Computed values

| Compound | Space group | Case | Method | Lattice thermal conductivity (κ_l) along [100] [W/mK] | Lattice thermal conductivity along the b axis [W/mK] | c-axis phonon thermal conductivity k_ph [W/mK] |
|---|---|---|---|---|---|---|
| Ba₂MnV₂O₉H | P2₁/m, No. 11 | at 300 kelvin | r²SCAN+U | 1.2 | 1.6 | 1.5 |